First-principles data

Q: What does r²SCAN on r²SCAN+rVV10 geometries give for the reaction In-O + NH3 → In-NH2 + H-O of one molecule with one In-O bond in amorphous InGaZnO4 (at one 2.12 Å bond picked for a low transition state, with the attacked In bonded to 6 O, and the leaving O to 1 Zn and 2 In at angles of 116° and 138° to the bond) (remark: the same calculation in r2SCAN+rVV10 missed its lab check on reaction energies; a learned potential made the glass; other bonds change too; the search is unsure in glasses with a metal)?
A: The reaction energy relative to the gas-phase molecule and the pristine glass (negative = exothermic) is 0.72 eV.

Q: What does optB88-vdW//rev-vdW-DF2 give for the reaction Ti(N(CH3)2)2Cl* → Ti(N(CH3)2)2* + Cl* on Si/Ti-terminated C54-TiSi2(131) (axes a < b < c) (remark: this method puts whole depositions too far uphill)?
A: The reaction energy relative to isolated adsorbed species, without coadsorbate interactions is 0.06 eV.

Q: What does RPBE//rev-vdW-DF2 give for CHCCHCCH* → CHCCHCC* + H* on Ir(100) (remark: not checked against measurements)?
A: The reaction energy relative to isolated adsorbed species, without coadsorbate interactions is 0.32 eV.

Q: What does r²SCAN+rVV10//rev-vdW-DF2 give for the reaction Al(Me-amd)(C2H5)2* → Al(Me-amd)(C2H5)* + C2H5* on Al-terminated Ni2Al3(10-11) (Me-amd: N,N'-dimethylacetamidinate) (remark: this method puts whole depositions too far uphill)?
A: The reaction energy relative to isolated adsorbed species, without coadsorbate interactions is -0.83 eV.

Task: estimate the PBE0-D3(BJ) on r²SCAN+rVV10 geometries result for the reaction Si-O + H2S → Si-SH + H-O of one molecule with one Si-O bond in a-SiOCN containing 11 at.% H (Si<sub>40</sub>O<sub>40</sub>N<sub>18</sub>C<sub>10</sub>H<sub>14</sub> cell) (breaking one 1.63 Å bond, chosen for its low saddle-point energy, between an attacked Si with 4 O ligands and a leaving O linking 2 Si at an angle of 144°) (remark: the same calculation in r2SCAN+rVV10 missed its lab check on reaction energies; the glass is a bond-switching model).
Answer: reaction energy relative to the gas-phase molecule and the pristine glass (negative = exothermic) -0.03 eV

Task: estimate the HSE06-D3(BJ)//r²SCAN+rVV10 result for the etch step *Ga + *OH + HF(g) + NH3(g) → *Ga-F + H2O(g) + NH3(g) (HF turning OH into H2O, with NH3 as the proton's relay) on hydroxylated (010) surface of β-Ga<sub>2</sub>O<sub>3</sub>, with terminal and bridging OH at 5.8 and 5.8 nm⁻² respectively (1.37 nm² supercell) (remark: not checked against measurements).
Answer: ΣE(isolated products) − ΣE(isolated reactants) 0.12 eV, ΔE on going from isolated reactants to isolated products at the preferred site among those tested -0.38 eV and reaction energy from separated reactants to adsorbed products -1.91 eV

Q: What does RPBE//r²SCAN+rVV10 give for the etch step HF(g) → F (on 1 Zn) + H (on 1 S), with the surface's Zn-S parted (HF splitting its H-F bond, starting over Zn and S) on bare zinc-blende ZnS(110) (1.22 nm² cell) (remark: not checked against measurements; the product is barely a minimum)?
A: The reaction energy with the separated reactants as the zero of energy is 0.61 eV.

Q: What does r²SCAN+rVV10//rev-vdW-DF2 give for the reaction HfF4* + Si* → HfF3* + SiF* on Si-terminated HfSi(210) (axes b < c < a) (remark: this method puts whole depositions too far uphill)?
A: The reaction energy relative to isolated adsorbed species, without coadsorbate interactions is 1.27 eV.

Q: What does r²SCAN+rVV10//rev-vdW-DF2 give for CH<sub>3</sub>CHCH<sub>2</sub>* → CH<sub>2</sub>CHCH<sub>2</sub>* + H* on Al/Cu-terminated θ-CuAl<sub>2</sub>(101) (remark: not checked against measurements; the surface itself rearranges)?
A: The reaction energy relative to isolated adsorbed species, without coadsorbate interactions is -0.22 eV.

Q: What does HSE06-D3(BJ)//r²SCAN+rVV10 give for the etch step SOCl2(g) → 2 Cl (each on 1 Si) + SO (on 1 C and 1 Si) (SOCl2 breaking its S-Cl bond) on clean (11-20) surface of 4H-SiC (surface unit cell of 1.07 nm²) (remark: not checked against measurements)?
A: The reaction energy with the separated reactants as the zero of energy is -3.79 eV.

Q: What does rev-vdW-DF2 give for the reaction HfCp(NH)Cl3* → HfCpCl3* + NH* on Hf/N-terminated HfN(100) (remark: this method puts whole depositions too far uphill)?
A: The reaction energy relative to isolated adsorbed species, without coadsorbate interactions is 1.43 eV.

Q: What does rev-vdW-DF2 give for the reaction RhCp(CO)2* + O* → RhCp(CO)* + CO2* on Rh(100) (remark: this method puts whole depositions too far uphill; an adsorbate's ring lies on the surface, and has nearly left its metal; a ligand is bound by another atom than usual)?
A: The reaction energy relative to isolated adsorbed species, without coadsorbate interactions is 0.29 eV.

Q: What does ωB97M-V//r²SCAN+rVV10 with a CCSD(T) cluster correction give for the etch step (*N)2(*NH)SiF + HF(g) + NH3(g) → (*N)2SiF2···*NH2 + NH3(g) (HF adding across the Si-N back bond (to *NH), with NH3 as the proton's relay) on (0001) surface of β-Si<sub>3</sub>N<sub>4</sub> with 6.0 OH nm⁻² and 6.0 NH nm⁻² (surface unit cell of 1.50 nm²) (remark: not checked against measurements; the surface is metastable, as it has a lower form)?
A: The energy change of reaction, separated reactants to products after desorption is 0.36 eV, the reaction energy from the separated reactants to the adsorbed products, before desorption is -0.38 eV and the product desorption energy is 0.74 eV.

Q: What does r²SCAN+rVV10//rev-vdW-DF2 give for the CH<sub>2</sub>C(CH<sub>2</sub>)N* → CH<sub>2</sub>C(CH)N* + H* step on the (001) face of Al/Cu-terminated η2-CuAl, indexed with b < c < a (remark: not checked against measurements; the surface itself rearranges)?
A: The reaction energy relative to isolated adsorbed species, without coadsorbate interactions is 1.41 eV.

Q: What does ωB97M-V//r²SCAN+rVV10 give for the reaction Cl* + H* → HCl(g) (recombinative desorption) at two bonded surface atoms (Ga-Cl and N-H) on otherwise clean GaN(11-20) surface (surface cell area 1.14 nm²) (remark: not checked against measurements; other bonds change too)?
A: The reaction energy with products at infinite separation is 2.45 eV, the energy change of reaction up to the adsorbed products is 2.00 eV and the desorption energy of the gaseous product is 0.45 eV.

Q: What does r²SCAN+rVV10 give for the etch step (*NH)(*O)Si(OH)2 + H2O(g) + H2O(g) → (*NH)Si(OH)3 + *OH + H2O(g) (H2O breaking the Si-O back bond, with a second H2O as the proton's relay; once the site has reacted with 1 H2O) on a-Si<sub>2</sub>N<sub>2</sub>O with coverages of 1.7 nm⁻² for NH<sub>2</sub>, 3.4 nm⁻² for OH and 3.4 nm⁻² for NH (initial coordination shell of the reacting Si: 3 O at 1.62, 1.63 and 1.66 Å plus 1 N at 1.71 Å, scissile bond 1.66 Å, supercell area 1.18 nm²) (remark: not checked against measurements; its edge-sharing tetrahedra may be unusually reactive; one patch of a glass that a learned potential made; one site of one small amorphous model; the surface is metastable, as it has a lower form)?
A: The ΣE(isolated products) − ΣE(isolated reactants) is 0.33 eV and the reaction energy from separated reactants to adsorbed products is -0.36 eV.